Computed values

| crystal | symmetry | system | theory | average DOS within approximately ±0.2 eV of the Fermi level [states/eV per atom] |
|---|---|---|---|---|
| Pt2Ni3Cu(001) surface | P2/m | thickness t = 18.7 Å | GGA-PBE | 1.635 |